Calculated properties

matlockite-type BaBrF in P4/nmm by GGA-PBE => density 5.01 g/cm³, energy relative to competing phases -42 meV per atom, cohesion energy 4.59 eV/atom; vs experimental value: density 4.96 g/cm³ (tetragonal)